Computed values

## film of InGaAs2(100) [zincblende (110)] on OsSb2(010)
r²SCAN+rVV10 with HSE06 band edges results
valence band offset of InGaAs2 with respect to OsSb2: 0.377 eV
conduction band offset of InGaAs2 with respect to OsSb2: 0.0508 eV

## film of InSe(0001) (P63/mmc) on SrZrN2(10-14)
r²SCAN+rVV10 with HSE06 band edges results
valence band offset of InSe with respect to SrZrN2: -1.18 eV
conduction band offset of InSe with respect to SrZrN2: -1.20 eV

## film of ScPtSb(110) on SiC(110) (F-43m)
r²SCAN+rVV10 with HSE06 band edges results
valence band offset of ScPtSb with respect to SiC: 1.77 eV
conduction band offset of ScPtSb with respect to SiC: 0.322 eV

## P63/mmc Zr2N2S(0001) on P-6m2 InSe(0001)
r²SCAN+rVV10 with HSE06 band edges results
valence band offset of Zr2N2S with respect to InSe: -0.154 eV
conduction band offset of Zr2N2S with respect to InSe: 0.176 eV

## film of Ba3In2O6(001) on PbZrO3(001)
r²SCAN+rVV10 with HSE06 band edges results
valence band offset of Ba3In2O6 with respect to PbZrO3: -0.185 eV
conduction band offset of Ba3In2O6 with respect to PbZrO3: -1.60 eV

## film of CaCO3(10-14) on CaMgC2O6(10-14)
r²SCAN+rVV10 with HSE06 band edges results
valence band offset of CaCO3 with respect to CaMgC2O6: 0.203 eV
conduction band offset of CaCO3 with respect to CaMgC2O6: 0.138 eV

## film of SiC2N4(110) on HfGeTe4(010)
r²SCAN+rVV10 with HSE06 band edges results
valence band offset of SiC2N4 with respect to HfGeTe4: -2.55 eV
conduction band offset of SiC2N4 with respect to HfGeTe4: 2.36 eV

## film of BaSe(100) on AlGaN2(100) [wurtzite (11-20)], lattice match 2
r²SCAN+rVV10 with HSE06 band edges results
valence band offset of BaSe with respect to AlGaN2: 0.758 eV
conduction band offset of BaSe with respect to AlGaN2: -0.964 eV

## film of Cu3NbSe4(100) on cubic CdS(100), lattice match 2
r²SCAN+rVV10 with HSE06 band edges results
valence band offset of Cu3NbSe4 with respect to CdS: 0.335 eV
conduction band offset of Cu3NbSe4 with respect to CdS: 0.373 eV

## film of KYS2(10-14) on SiC(110) (F-43m)
r²SCAN+rVV10 with HSE06 band edges results
valence band offset of KYS2 with respect to SiC: -0.799 eV
conduction band offset of KYS2 with respect to SiC: 0.229 eV

## C2/m Gd3BiO3(100) on Fm-3m BaO(100)
r²SCAN+rVV10 with HSE06 band edges results
remark: 4f levels left out
valence band offset of Gd3BiO3 with respect to BaO: 3.92 eV
conduction band offset of Gd3BiO3 with respect to BaO: 1.31 eV

## film of SrBi2O4(100) on PrAlO3(10-14), lattice match 2
r²SCAN+rVV10 with HSE06 band edges results
remark: 4f levels left out
valence band offset of SrBi2O4 with respect to PrAlO3: 1.71 eV
conduction band offset of SrBi2O4 with respect to PrAlO3: -0.205 eV

## P-4m2 Ga2AsP(112) [zincblende (110)] on Pcca BiGaO3(001)
r²SCAN+rVV10 with HSE06 band edges results
valence band offset of Ga2AsP with respect to BiGaO3: 2.10 eV
conduction band offset of Ga2AsP with respect to BiGaO3: 0.916 eV

## F-43m InP(110) on P2/c MgWO4(110)
r²SCAN+rVV10 with HSE06 band edges results
valence band offset of InP with respect to MgWO4: 3.01 eV
conduction band offset of InP with respect to MgWO4: -0.424 eV

## film of KNO3(11-20) on ZnTe(110)
r²SCAN+rVV10 with HSE06 band edges results
valence band offset of KNO3 with respect to ZnTe: -3.69 eV
conduction band offset of KNO3 with respect to ZnTe: -0.666 eV

## film of LiO(0001) on SnS2(0001), lattice match 2
r²SCAN+rVV10 with HSE06 band edges results
valence band offset of LiO with respect to SnS2: 0.884 eV
conduction band offset of LiO with respect to SnS2: 2.96 eV

## film of SrTiO3(110) on PbTi3O7(100)
r²SCAN+rVV10 with HSE06 band edges results
valence band offset of SrTiO3 with respect to PbTi3O7: -0.902 eV
conduction band offset of SrTiO3 with respect to PbTi3O7: -0.853 eV

## film of Na2HgO2(110) on AgInS2(110)
r²SCAN+rVV10 with HSE06 band edges results
valence band offset of Na2HgO2 with respect to AgInS2: -1.32 eV
conduction band offset of Na2HgO2 with respect to AgInS2: 0.0212 eV

## P63/mmc GaSe(0001) on Fd-3m Si(111)
r²SCAN+rVV10 with HSE06 band edges results
valence band offset of GaSe with respect to Si: -0.270 eV
conduction band offset of GaSe with respect to Si: 0.408 eV
experimental value: the interface of Si with GaSe: valence band offset = 0.74 eV (in size), conduction band offset = 0.2 eV (GaSe's edge is the higher, amorphous Si on cleaved GaSe, photoemission)

## I-42d CuAlS2(103) on Cmc21 Si2N2O(110)
r²SCAN+rVV10 with HSE06 band edges results
valence band offset of CuAlS2 with respect to Si2N2O: 1.67 eV
conduction band offset of CuAlS2 with respect to Si2N2O: -1.84 eV

## film of MoO3(100) on MgO(100)
r²SCAN+rVV10 with HSE06 band edges results
valence band offset of MoO3 with respect to MgO: -1.49 eV
conduction band offset of MoO3 with respect to MgO: -4.97 eV

## P21/m TiS3(10-1) on I-42d CuAlS2(101)
r²SCAN+rVV10 with HSE06 band edges results
valence band offset of TiS3 with respect to CuAlS2: 0.288 eV
conduction band offset of TiS3 with respect to CuAlS2: -1.76 eV

## film of BaO2(110) on PbBrF(001), lattice match 2
r²SCAN+rVV10 with HSE06 band edges results
valence band offset of BaO2 with respect to PbBrF: 2.46 eV
conduction band offset of BaO2 with respect to PbBrF: 3.05 eV

## film of TiO2(112) (I41/amd) on GaP(110), lattice match 2
r²SCAN+rVV10 with HSE06 band edges results
valence band offset of TiO2 with respect to GaP: -3.01 eV
conduction band offset of TiO2 with respect to GaP: -1.63 eV